Relaxed structures from a DFT study of an N vacancy near the interface of Si3N4 on the polar faces of GaN

They can include metastable forms and reference structures, such as a clean host or a free molecule. Learned potentials proposed many of the starting structures, and made any amorphous part.

A periodic cell (Ga75H21N145Si50, net moment 1 μB), relaxed in r2SCAN:
291
Lattice="11.4786 0 0 -0.4415 11.4701 0 -0.2932 -0.2245 23.9293" pbc="T T T"
H 7.192 10.344 0.033
N 10.179 1.231 0.462
N 0.009 6.616 0.557
N 9.171 4.401 0.67
N 1.694 0.432 0.85
N 6.994 1.972 0.801
N 6.137 5.003 0.76
N 2.165 8.857 0.828
N 10.542 9.635 0.782
N 4.329 11.095 0.831
N 3.827 2.723 0.877
N 0.75 3.557 0.861
N 3.048 5.778 0.854
N 8.301 7.362 0.924
N 5.26 8.085 0.883
N 7.42 10.414 1.015
Ga 8.742 2.499 1.247
Ga 9.236 10.975 1.314
Ga 0.407 1.671 1.381
Ga 5.693 3.186 1.401
Ga 10.932 4.869 1.422
Ga 4.744 6.267 1.405
Ga 1.772 7.029 1.355
Ga 10.126 7.845 1.351
Ga 0.84 10.184 1.385
Ga 6.547 0.289 1.481
Ga 3.375 0.904 1.472
Ga 2.569 4.094 1.476
Ga 7.847 5.568 1.455
Ga 6.996 8.623 1.548
Ga 3.913 9.336 1.497
N 0.35 1.746 3.347
N 8.791 2.514 3.266
N 10.953 4.838 3.339
N 1.68 7.096 3.34
N 10.095 7.855 3.307
N 9.214 10.945 3.292
N 6.532 0.21 3.419
N 3.467 0.956 3.415
N 5.65 3.271 3.362
N 2.558 4.014 3.411
N 7.869 5.557 3.374
N 4.805 6.324 3.374
N 3.901 9.369 3.412
N 0.806 10.13 3.357
N 6.993 8.621 3.452
Ga 1.674 0.457 3.987
Ga 10.081 1.244 3.988
Ga 7.008 2.013 3.962
Ga 3.895 2.748 4.019
Ga 0.791 3.519 3.996
Ga 9.2 4.274 3.983
Ga 6.095 5.04 4.011
Ga 3.014 5.817 3.974
Ga -0.065 6.608 4.006
Ga 8.341 7.342 4.007
Ga 5.223 8.089 4.048
Ga 2.111 8.867 4.011
Ga 10.52 9.655 3.968
Ga 7.453 10.433 4.002
Ga 4.339 11.165 4.051
N 10.075 1.236 5.947
N 6.997 2.002 5.928
N 0.793 3.527 5.946
N 9.2 4.286 5.931
N 3.007 5.817 5.934
N -0.085 6.593 5.95
N 8.328 7.352 5.945
N 10.508 9.659 5.924
N 7.443 10.424 5.949
N 1.672 0.473 5.952
N 3.891 2.761 5.965
N 6.104 5.043 5.951
N 5.217 8.105 5.98
N 2.115 8.886 5.957
N 4.334 11.173 5.988
Ga 6.551 0.221 6.586
Ga 3.435 0.983 6.597
Ga 0.359 1.751 6.608
Ga 8.751 2.506 6.585
Ga 5.661 3.256 6.584
Ga 2.562 4.035 6.586
Ga 10.963 4.802 6.586
Ga 7.871 5.565 6.559
Ga 4.769 6.307 6.58
Ga 1.693 7.093 6.572
Ga 10.084 7.889 6.586
Ga 6.996 8.636 6.562
Ga 3.883 9.384 6.588
Ga 0.789 10.165 6.596
Ga 9.199 10.927 6.602
N 6.537 0.211 8.545
N 3.432 0.992 8.543
N 8.744 2.513 8.536
N 5.652 3.247 8.533
N 2.558 4.032 8.542
N 10.97 4.809 8.537
N 7.864 5.58 8.496
N 4.768 6.293 8.523
N 1.688 7.096 8.509
N 10.079 7.918 8.532
N 6.987 8.643 8.502
N 3.88 9.377 8.523
N 0.358 1.76 8.572
N 0.785 10.171 8.557
N 9.188 10.932 8.56
Ga 9.187 4.314 9.13
Ga 6.112 5.027 9.141
Ga -0.086 6.621 9.122
Ga 8.311 7.368 9.122
Ga 5.224 8.09 9.091
Ga 4.304 11.171 9.141
Ga 1.684 0.479 9.221
Ga 10.07 1.246 9.195
Ga 6.981 1.992 9.179
Ga 3.879 2.769 9.203
Ga 0.816 3.538 9.236
Ga 2.989 5.814 9.174
Ga 2.109 8.876 9.154
Ga 7.422 10.411 9.184
Ga 10.513 9.692 9.251
N -0.11 6.665 11.042
N 8.308 7.388 11.041
N 5.232 8.047 11.013
N 10.049 1.26 11.142
N 6.985 1.973 11.148
N 9.18 4.35 11.055
N 6.12 4.99 11.09
N 2.969 5.824 11.12
N 2.112 8.862 11.093
N 4.263 11.134 11.073
N 1.685 0.489 11.168
N 3.878 2.779 11.157
N 0.816 3.565 11.234
N 7.399 10.403 11.159
N 10.505 9.753 11.27
Ga 10.941 4.894 11.649
Ga 3.914 9.31 11.603
Ga 6.453 0.177 11.714
Ga 8.76 2.577 11.712
Ga 5.652 3.219 11.745
Ga 7.846 5.626 11.714
Ga 4.768 6.263 11.657
Ga 1.634 7.087 11.743
Ga 10.044 7.923 11.745
Ga 6.955 8.593 11.705
Ga 3.446 0.98 11.842
Ga 0.344 1.746 11.841
Ga 0.874 10.176 11.847
Ga 2.599 4.077 11.933
Ga 9.1 11.013 11.86
H 3.619 1.11 13.405
H 0.27 1.577 13.388
N 4.984 6.1 13.543
N 6.113 0.046 13.556
N 8.941 2.946 13.572
N 10.783 5.247 13.576
N 8.044 5.75 13.632
N 6.898 8.273 13.605
N 4.043 8.754 13.551
N 1.346 7.267 13.672
N 9.906 7.848 13.656
N 1.492 10.021 13.7
N 3.017 4.276 13.802
N 5.625 3.116 13.879
H 4.315 9.678 13.931
N 9.027 -0.032 13.95
H -0.004 4.604 14.002
H 6.607 3.369 14.056
Si 9.149 4.578 14.092
Si 8.305 7.398 14.169
Si 5.381 7.616 14.162
Si 2.336 8.581 14.179
Si 4.633 4.628 14.325
Si -0.259 6.902 14.26
H 0.654 2.792 14.505
H 9.341 10.941 14.485
Si 5.685 1.356 14.627
Si 6.952 11.127 14.634
Si 8.888 1.696 14.737
Si 0.87 10.665 15.103
N 0.657 3.562 15.179
N 7.316 1.328 15.339
Si 2.269 4.128 15.329
N 1.58 0.827 15.549
N 10.679 10.705 15.618
N 9.253 4.348 15.759
N 4.655 0.523 15.902
N 10.201 1.89 15.889
N 5.312 7.544 15.89
N 8.278 7.763 15.89
N 6.422 10.071 15.87
N 3.338 2.893 15.98
N -0.397 6.833 16.011
N 4.842 4.919 16.066
Si 10.706 3.529 16.161
Si -0.044 0.817 16.304
Si 3.058 1.282 16.308
N 2.216 5.611 16.325
H 9.083 5.135 16.371
Si 6.752 8.454 16.451
Si 2.761 8.941 16.463
Si 4.011 6.375 16.6
N 1.292 9.759 16.595
Si 9.71 7.558 16.873
Si 5.198 10.843 16.9
H 6.341 2.206 17.073
Si 4.456 3.558 17.092
Si 0.666 5.897 17.137
Si -0.284 10.11 17.183
N 4.043 9.597 17.5
N -0.289 4.279 17.593
N 5.63 2.472 17.76
H 6.762 6.047 17.855
N 10.287 8.899 17.86
N -0.012 0.24 17.976
N 2.675 1.331 17.972
N 6.809 0.108 18.119
N 9.348 6.416 18.087
N 7.025 8.802 18.132
N 4.062 6.711 18.302
H 2.188 0.536 18.361
N 3.418 4.038 18.369
H 8.809 2.09 18.617
N 0.601 6.797 18.633
Si 7.875 5.986 18.815
Si 3.815 8.382 18.801
Si 7.418 10.401 18.825
N 9.736 2.193 19.024
Si 2.655 2.668 19.026
Si 10.082 3.894 18.978
Si 5.925 1.296 19.107
N 8.323 4.397 19.304
Si 10.549 6.496 19.342
Si 10.459 0.667 19.373
Si 3.898 5.332 19.388
N 9.048 10.687 19.409
N 2.291 8.642 19.617
Si 10.147 9.273 19.57
Si 6.532 8.24 19.71
N 5.009 0.01 19.96
N 1.214 2.915 19.979
N 5.388 4.696 20.136
N 10.87 4.957 20.067
Si 1.585 7.123 20.073
N 4.886 8.421 20.092
N 3.741 2.27 20.27
N 2.406 5.609 20.296
N 7.419 6.899 20.261
N 9.874 7.762 20.284
N 6.808 9.869 20.342
N 6.457 2.353 20.407
Si 7.094 3.965 20.398
N 0.038 9.811 20.529
N 2.155 0.245 20.558
Si 1.004 4.529 20.63
Si 1.795 9.983 20.662
Si 4.956 9.993 20.846
Si 3.768 0.68 20.887
Si 4.952 3.191 20.877
H -0.329 10.631 21.033
N 11.006 0.873 21.144
Si 1.138 1.526 21.096
Si 8.687 7.378 21.463
H 0.164 8.184 21.544
N 0.671 7.301 21.626
N 3.246 9.992 21.741
Si 7.381 10.137 21.948
N 7.346 4.277 22.14
N 8.425 0.31 22.168
N 0.698 4.779 22.338
N 8.258 8.749 22.35
N 9.509 6.012 22.358
N 5.646 10.264 22.449
H 7.612 0.835 22.505
N 4.116 0.963 22.544
Si 9.843 1.247 22.508
N 10.111 3.004 22.522
N 4.556 3.603 22.486
H 5.489 6.115 22.515
N 1.67 2.274 22.57
Si -0.213 6.194 22.68
Si 8.948 4.373 22.817
Si 5.794 4.733 22.94
Si 4.122 10.867 23.028
Si 3.419 2.409 23.089
Si 0.361 3.313 23.075
H 1.933 8.634 23.737
H 10.168 9.389 23.691
H 7.965 7.291 23.842
H 4.995 7.906 23.793

A periodic cell (Ga75H21N145Si50, charge -2, net moment 1 μB), relaxed in r2SCAN:
291
Lattice="11.4786 0 0 -0.4415 11.4701 0 -0.2932 -0.2245 23.9293" pbc="T T T"
H 7.191 10.34 0.026
N 10.18 1.225 0.451
N 0.005 6.614 0.547
N 9.165 4.399 0.662
N 1.692 0.428 0.844
N 6.989 1.97 0.791
N 6.134 5 0.758
N 3.046 5.774 0.845
N 2.163 8.854 0.819
N 10.538 9.632 0.773
N 4.326 11.089 0.825
N 3.818 2.718 0.877
N 0.742 3.554 0.858
N 8.296 7.361 0.917
N 5.256 8.081 0.875
N 7.416 10.411 1.009
Ga 8.739 2.494 1.246
Ga 1.767 7.025 1.347
Ga 10.124 7.842 1.346
Ga 9.234 10.974 1.31
Ga 0.402 1.665 1.378
Ga 5.688 3.182 1.397
Ga 10.925 4.868 1.42
Ga 4.741 6.264 1.403
Ga 0.836 10.18 1.38
Ga 6.544 0.288 1.476
Ga 3.372 0.899 1.471
Ga 2.562 4.092 1.472
Ga 7.846 5.567 1.452
Ga 6.992 8.621 1.544
Ga 3.91 9.332 1.492
N 0.349 1.744 3.343
N 8.787 2.514 3.263
N 10.951 4.836 3.336
N 1.68 7.095 3.331
N 10.095 7.855 3.302
N 9.213 10.945 3.287
N 6.531 0.211 3.413
N 3.467 0.955 3.412
N 5.648 3.271 3.357
N 2.556 4.013 3.407
N 7.868 5.558 3.369
N 4.803 6.324 3.369
N 6.991 8.621 3.447
N 3.901 9.368 3.406
N 0.806 10.128 3.351
Ga 1.673 0.455 3.987
Ga 10.078 1.245 3.985
Ga 7.008 2.014 3.964
Ga 3.894 2.748 4.018
Ga 0.788 3.518 3.996
Ga 9.198 4.274 3.983
Ga 6.095 5.038 4.009
Ga 3.012 5.817 3.974
Ga -0.065 6.607 4.002
Ga 8.341 7.343 4.005
Ga 5.222 8.088 4.046
Ga 2.11 8.865 4.008
Ga 10.519 9.654 3.966
Ga 7.453 10.435 4.001
Ga 4.34 11.164 4.049
N 10.078 1.239 5.945
N 6.998 2.005 5.929
N 0.798 3.528 5.945
N 9.203 4.288 5.932
N 6.107 5.045 5.949
N 3.011 5.817 5.931
N -0.079 6.594 5.945
N 8.331 7.353 5.942
N 10.513 9.661 5.922
N 7.445 10.428 5.947
N 1.677 0.475 5.951
N 3.895 2.764 5.964
N 5.22 8.106 5.977
N 2.119 8.886 5.952
N 4.338 11.176 5.986
Ga 6.555 0.225 6.589
Ga 3.44 0.986 6.599
Ga 0.362 1.752 6.608
Ga 8.753 2.508 6.588
Ga 5.664 3.259 6.589
Ga 2.565 4.037 6.591
Ga 10.967 4.803 6.587
Ga 7.874 5.566 6.561
Ga 4.773 6.308 6.58
Ga 1.697 7.095 6.571
Ga 10.089 7.889 6.583
Ga 7.001 8.64 6.56
Ga 3.887 9.388 6.586
Ga 0.793 10.166 6.595
Ga 9.203 10.929 6.601
N 6.544 0.221 8.548
N 3.44 1 8.544
N 8.748 2.519 8.54
N 5.656 3.255 8.538
N 2.564 4.036 8.546
N 10.978 4.812 8.538
N 7.869 5.583 8.498
N 4.773 6.297 8.52
N 1.697 7.1 8.507
N 10.089 7.921 8.528
N 6.998 8.65 8.498
N 3.888 9.385 8.519
N 0.364 1.765 8.571
N 0.794 10.175 8.554
N 9.195 10.936 8.559
Ga 9.195 4.319 9.134
Ga 6.118 5.034 9.149
Ga -0.077 6.625 9.123
Ga 8.322 7.372 9.119
Ga 5.234 8.094 9.083
Ga 4.312 11.179 9.143
Ga 1.691 0.484 9.219
Ga 10.076 1.249 9.196
Ga 6.985 2.002 9.19
Ga 3.886 2.776 9.216
Ga 0.822 3.541 9.241
Ga 2.996 5.818 9.179
Ga 2.117 8.88 9.153
Ga 7.429 10.419 9.186
Ga 10.521 9.696 9.251
N -0.095 6.666 11.04
N 8.328 7.391 11.034
N 5.252 8.053 10.996
N 10.059 1.262 11.142
N 9.192 4.358 11.06
N 6.131 5.002 11.098
N 2.98 5.83 11.122
N 2.128 8.867 11.087
N 4.275 11.147 11.074
N 1.697 0.495 11.16
N 6.991 1.992 11.16
N 3.888 2.791 11.171
N 0.824 3.565 11.239
N 7.407 10.416 11.159
N 10.518 9.758 11.266
Ga 3.936 9.317 11.596
Ga 6.462 0.192 11.722
Ga 8.774 2.582 11.714
Ga 10.955 4.899 11.657
Ga 7.858 5.636 11.72
Ga 4.779 6.281 11.661
Ga 1.646 7.096 11.75
Ga 10.062 7.928 11.744
Ga 6.973 8.599 11.696
Ga 3.453 0.987 11.848
Ga 0.355 1.745 11.84
Ga 5.658 3.24 11.775
Ga 0.888 10.183 11.847
Ga 2.602 4.087 11.947
Ga 9.113 11.014 11.863
H 3.606 1.121 13.409
H 0.292 1.554 13.386
N 4.983 6.133 13.539
N 4.088 8.779 13.514
N 6.126 0.091 13.564
N 8.989 2.944 13.57
N 10.811 5.248 13.588
N 8.072 5.755 13.637
N 9.935 7.847 13.649
N 6.937 8.281 13.58
N 1.365 7.287 13.67
N 1.518 10.041 13.676
N 2.98 4.307 13.818
N 5.606 3.162 13.916
H 4.343 9.698 13.914
N 9.037 -0.02 13.963
H 0.015 4.595 14.012
H 6.58 3.436 14.101
Si 9.174 4.579 14.092
Si 8.332 7.412 14.168
Si 5.422 7.639 14.18
Si 2.381 8.61 14.159
Si -0.232 6.909 14.268
Si 4.583 4.696 14.353
H 0.627 2.738 14.508
H 9.344 10.94 14.492
Si 5.698 1.395 14.648
Si 6.96 11.163 14.644
Si 8.907 1.702 14.742
Si 0.916 10.62 15.118
N 0.638 3.506 15.183
N 7.332 1.369 15.343
Si 2.238 4.102 15.351
N 1.607 0.788 15.577
N 10.717 10.665 15.628
N 9.249 4.316 15.757
N 4.676 0.541 15.911
N 10.206 1.845 15.914
N 5.405 7.587 15.877
N 8.313 7.798 15.881
N 6.461 10.114 15.881
N 3.336 2.886 15.984
N -0.42 6.814 16.016
N 4.702 5.015 16.077
Si 10.695 3.486 16.169
Si -0.023 0.771 16.311
Si 3.079 1.273 16.322
H 9.086 5.101 16.375
N 2.1 5.526 16.37
Si 6.777 8.479 16.432
Si 2.827 8.774 16.407
Si 3.768 6.491 16.638
N 1.329 9.652 16.562
Si 9.71 7.56 16.876
Si 5.191 10.832 16.896
H 6.325 2.246 17.067
Si 4.426 3.615 17.084
Si 0.598 5.848 17.151
Si -0.222 10.053 17.184
N 4.058 9.582 17.479
N -0.339 4.253 17.604
N 5.621 2.521 17.756
H 6.74 6.045 17.847
N 10.303 8.883 17.873
N 0.02 0.204 17.985
N 2.691 1.322 17.987
N 6.808 0.125 18.121
N 9.332 6.413 18.089
N 7.047 8.818 18.125
H 2.178 0.535 18.357
N 3.405 4.034 18.391
N 4.039 6.69 18.357
H 8.816 2.047 18.577
N 0.576 6.766 18.642
Si 7.854 5.983 18.805
Si 3.8 8.377 18.78
Si 7.418 10.412 18.818
N 9.723 2.167 19.023
Si 2.651 2.663 19.033
Si 10.05 3.874 18.984
Si 5.917 1.311 19.091
N 8.299 4.39 19.299
Si 10.471 0.649 19.363
Si 3.888 5.326 19.407
Si 10.525 6.484 19.352
N 9.049 10.682 19.407
N 2.274 8.635 19.617
Si 10.142 9.266 19.569
Si 6.523 8.251 19.689
N 4.998 0.022 19.951
N 1.198 2.906 19.975
N 10.84 4.938 20.073
Si 1.575 7.109 20.062
N 4.879 8.443 20.073
N 5.377 4.687 20.163
N 3.716 2.272 20.297
N 2.387 5.592 20.315
N 7.399 6.902 20.252
N 9.857 7.758 20.288
N 6.803 9.879 20.335
N 6.444 2.348 20.409
Si 7.072 3.964 20.397
N 0.026 9.801 20.544
N 2.144 0.237 20.559
Si 0.984 4.52 20.627
Si 1.785 9.973 20.658
Si 4.954 10.004 20.828
Si 3.756 0.673 20.888
Si 4.942 3.18 20.889
H -0.339 10.621 21.047
N 11.002 0.867 21.139
Si 1.13 1.52 21.092
Si 8.665 7.376 21.457
H 0.155 8.176 21.538
N 0.658 7.291 21.619
N 3.241 9.993 21.733
Si 7.37 10.137 21.94
N 7.337 4.272 22.138
N 8.42 0.306 22.166
N 0.677 4.771 22.337
N 8.239 8.745 22.348
N 9.492 6.01 22.355
N 5.639 10.268 22.439
H 7.609 0.834 22.505
N 4.105 0.957 22.546
Si 9.843 1.237 22.502
N 10.1 2.997 22.517
N 4.551 3.594 22.499
H 5.48 6.109 22.516
N 1.659 2.271 22.568
Si -0.226 6.19 22.673
Si 8.939 4.368 22.813
Si 5.787 4.728 22.939
Si 4.116 10.861 23.022
Si 3.407 2.403 23.09
Si 0.347 3.305 23.073
H 1.93 8.633 23.727
H 10.169 9.389 23.681
H 7.96 7.291 23.836
H 4.992 7.903 23.784

A periodic cell (Ga75H21N145Si50, charge +1), relaxed in r2SCAN:
291
Lattice="11.4786 0 0 -0.4415 11.4701 0 -0.2932 -0.2245 23.9293" pbc="T T T"
H 7.204 10.3 0.027
N 10.156 1.211 0.441
N 0.027 6.602 0.55
N 9.178 4.385 0.695
N 1.681 0.416 0.834
N 6.985 1.951 0.783
N 3.828 2.696 0.847
N 0.757 3.544 0.835
N 6.116 4.963 0.769
N 3.049 5.763 0.85
N 2.16 8.843 0.832
N 10.534 9.617 0.779
N 4.298 11.081 0.8
N 8.295 7.339 0.921
N 5.256 8.066 0.894
N 7.409 10.392 1.01
Ga 8.729 2.482 1.26
Ga 10.127 7.824 1.349
Ga 9.227 10.953 1.317
Ga 0.398 1.659 1.366
Ga 5.685 3.153 1.419
Ga 10.948 4.854 1.429
Ga 4.737 6.252 1.422
Ga 1.779 7.016 1.37
Ga 0.835 10.169 1.39
Ga 6.528 0.266 1.466
Ga 3.358 0.886 1.474
Ga 2.575 4.078 1.469
Ga 7.837 5.548 1.462
Ga 3.908 9.322 1.502
Ga 6.991 8.601 1.56
N 0.348 1.736 3.336
N 8.786 2.5 3.267
N 10.959 4.827 3.341
N 1.684 7.084 3.347
N 10.097 7.84 3.305
N 9.211 10.932 3.29
N 6.525 0.195 3.407
N 3.463 0.944 3.413
N 5.645 3.255 3.37
N 2.562 4 3.406
N 7.864 5.545 3.376
N 4.804 6.313 3.382
N 3.901 9.36 3.414
N 0.806 10.119 3.359
N 6.994 8.608 3.459
Ga 1.67 0.445 3.994
Ga 10.082 1.232 3.987
Ga 7.004 1.994 3.968
Ga 3.89 2.733 4.031
Ga 0.794 3.506 3.999
Ga 9.201 4.266 3.982
Ga 6.093 5.029 4.02
Ga 3.014 5.805 3.988
Ga -0.061 6.599 4.017
Ga 8.342 7.331 4.015
Ga 2.112 8.857 4.02
Ga 10.521 9.641 3.972
Ga 7.449 10.422 4.006
Ga 5.222 8.08 4.057
Ga 4.335 11.153 4.06
N 10.082 1.23 5.945
N 6.997 1.995 5.931
N 0.798 3.52 5.949
N 9.204 4.284 5.928
N 3.012 5.814 5.946
N 10.515 9.651 5.928
N 1.676 0.463 5.962
N 3.89 2.75 5.979
N 6.105 5.042 5.958
N -0.078 6.59 5.96
N 8.331 7.349 5.951
N 5.218 8.102 5.985
N 2.119 8.88 5.964
N 7.445 10.418 5.954
N 4.333 11.165 5.999
Ga 6.553 0.213 6.592
Ga 3.437 0.971 6.616
Ga 0.366 1.744 6.611
Ga 8.757 2.503 6.577
Ga 5.664 3.256 6.584
Ga 2.564 4.036 6.595
Ga 10.966 4.798 6.589
Ga 7.874 5.562 6.565
Ga 4.774 6.311 6.6
Ga 1.7 7.093 6.594
Ga 10.087 7.884 6.598
Ga 6.994 8.629 6.576
Ga 3.884 9.372 6.604
Ga 0.795 10.152 6.61
Ga 9.207 10.919 6.603
N 8.753 2.519 8.523
N 5.657 3.261 8.533
N 10.977 4.808 8.54
N 7.868 5.585 8.501
N 4.779 6.313 8.543
N 1.703 7.105 8.533
N 10.086 7.918 8.545
N 6.985 8.641 8.515
N 3.882 9.366 8.538
N 6.542 0.208 8.554
N 3.436 0.979 8.582
N 0.374 1.756 8.581
N 2.565 4.044 8.553
N 0.8 10.158 8.576
N 9.207 10.931 8.56
Ga 9.189 4.32 9.13
Ga -0.072 6.622 9.131
Ga 8.315 7.372 9.135
Ga 4.318 11.136 9.149
Ga 1.67 0.456 9.233
Ga 10.074 1.252 9.183
Ga 6.99 2.003 9.158
Ga 3.889 2.782 9.179
Ga 0.821 3.541 9.236
Ga 6.116 5.046 9.154
Ga 3.009 5.828 9.198
Ga 5.224 8.104 9.155
Ga 2.127 8.877 9.22
Ga 7.442 10.405 9.175
Ga 10.528 9.69 9.271
N -0.089 6.663 11.047
N 10.063 1.283 11.122
N 6.993 1.995 11.114
N 9.176 4.362 11.057
N 6.121 5.017 11.101
N 3.007 5.836 11.142
N 8.315 7.402 11.055
N 5.238 8.088 11.082
N 7.434 10.414 11.142
N 4.281 11.099 11.105
N 1.681 0.454 11.234
N 3.886 2.783 11.159
N 0.823 3.568 11.236
N 2.131 8.865 11.159
N 10.53 9.762 11.294
Ga 6.496 0.188 11.641
Ga 3.465 0.971 11.602
Ga 10.937 4.9 11.644
Ga 8.763 2.586 11.702
Ga 5.677 3.25 11.736
Ga 7.847 5.645 11.728
Ga 4.793 6.304 11.737
Ga 10.064 7.922 11.739
Ga 6.975 8.621 11.738
Ga 0.339 1.759 11.844
Ga 1.656 7.079 11.788
Ga 3.909 9.287 11.848
Ga 9.131 11.036 11.843
Ga 2.597 4.102 11.916
Ga 0.891 10.116 11.973
H 3.809 1.171 13.446
H 0.24 1.577 13.388
N 6.19 0.147 13.486
N 8.9 2.954 13.57
N 10.745 5.213 13.574
N 5.11 6.11 13.616
N 9.942 7.841 13.641
N 8.05 5.788 13.653
N 1.335 7.126 13.7
N 6.929 8.346 13.652
N 3.957 8.594 13.677
N 5.542 3.085 13.809
N 3.005 4.32 13.784
N 9.065 0.06 13.858
N 1.485 9.838 13.87
H -0.039 4.567 13.979
H 6.529 3.176 14.078
Si 9.117 4.582 14.092
Si 5.138 1.261 14.246
Si -0.265 6.851 14.248
Si 8.342 7.434 14.16
Si 5.356 7.699 14.211
Si 4.63 4.666 14.315
Si 2.369 8.37 14.338
H 0.52 2.733 14.434
H 9.321 10.996 14.43
Si 7.006 11.238 14.546
Si 8.93 1.723 14.741
N 0.605 3.482 15.129
Si 2.214 3.998 15.245
Si 0.87 10.531 15.235
N 1.567 0.738 15.517
N 7.419 1.353 15.453
N 10.647 10.655 15.669
N 4.732 0.594 15.827
N 3.328 2.759 15.816
N 9.231 4.322 15.762
N 10.215 1.864 15.884
N 5.621 7.812 15.922
N 8.442 7.872 15.884
N -0.388 6.772 16.014
N 6.803 10.397 15.993
N 4.806 4.809 16.065
Si 10.675 3.489 16.152
Si -0.049 0.786 16.289
Si 3.05 1.179 16.25
Si 7.028 8.741 16.305
H 9.083 5.113 16.374
N 2.062 5.341 16.417
Si 6.449 0.639 16.687
H 4.12 10.109 16.811
Si 4.551 3.305 16.879
Si 9.794 7.557 16.889
N 1.232 9.89 16.865
Si 0.558 5.772 17.147
Si 3.591 5.424 17.197
Si -0.4 10.159 17.274
Si 4.924 8.091 17.427
N 5.782 2.238 17.573
N -0.339 4.202 17.606
Si 2.328 8.829 17.557
N 3.945 9.456 17.578
H 6.6 2.834 17.745
H 6.827 5.976 17.806
N 2.684 1.326 17.906
N 10.257 8.888 17.943
N -0.122 0.281 18.007
N 9.4 6.398 18.082
N 6.693 8.724 18.1
N 3.605 3.98 18.171
N 4.23 6.681 18.171
N 7.007 0.306 18.322
H 2.26 0.533 18.366
N 0.615 6.725 18.604
Si 7.934 5.946 18.77
Si 2.766 2.702 18.913
Si 7.31 10.36 18.893
Si 10.092 3.853 19.016
H 8.657 2.134 19.053
N 9.669 2.181 19.081
Si 5.851 1.232 19.303
N 8.362 4.389 19.339
Si 10.359 0.64 19.388
Si 10.574 6.463 19.366
N 2.054 8.764 19.399
N 8.954 10.611 19.474
Si 10.111 9.253 19.653
Si 6.487 8.077 19.818
Si 4.278 6.225 19.903
N 5.002 -0.163 20.004
N 3.98 2.173 20.021
N 1.42 2.994 19.976
Si 1.585 7.219 20.009
N 10.954 4.927 20.065
N 5.441 4.872 20.208
N 7.518 6.826 20.226
N 2.572 5.812 20.28
N 9.915 7.719 20.32
N 6.66 9.711 20.334
N 6.445 2.481 20.377
N 4.885 7.884 20.363
N 2.147 0.277 20.484
Si 7.136 4.051 20.479
Si 1.148 4.603 20.62
N -0.053 9.858 20.634
Si 1.694 10.01 20.591
Si 3.774 0.648 20.818
Si 4.923 3.326 20.782
Si 4.754 9.68 20.869
Si 1.135 1.554 21.041
N 10.985 0.905 21.119
H -0.411 10.684 21.13
Si 8.723 7.326 21.482
N 0.705 7.32 21.607
H 0.174 8.192 21.564
N 3.123 9.86 21.707
Si 7.271 10.061 21.941
N 8.366 0.25 22.152
N 7.356 4.301 22.202
N 0.779 4.783 22.322
N 8.2 8.695 22.312
N 4.489 3.602 22.41
N 9.554 5.981 22.363
N 5.531 10.111 22.429
N 4.075 0.914 22.478
Si 9.808 1.228 22.509
N 1.665 2.251 22.535
N 10.112 3.002 22.52
H 7.581 0.771 22.566
H 5.454 6.093 22.569
Si -0.158 6.19 22.675
Si 8.969 4.364 22.86
Si 0.374 3.312 23.047
Si 5.762 4.703 22.961
Si 4.05 10.807 22.995
Si 3.407 2.369 23.066
H 1.926 8.618 23.74
H 10.183 9.381 23.687
H 7.945 7.271 23.841
H 4.997 7.895 23.804
